| formula | system | functional | isotropic ¹³C hyperfine coupling constant [MHz] | dipolar part of the ¹³C hyperfine interaction, (A∥ − A$_{iso}$)/2 [MHz] | local spin population from Voronoi analysis [electrons] |
|---|---|---|---|---|---|
| diamond (C) | Cr on a lattice site (CrC), charge 0, spin 1, about Td symmetry, nucleus: C with 4 C at 1.54 Å, 3.56 Å from the atom with the most spin, mean of 6 alike | HSE06 | 0.17 | 0.48 | 0.000 |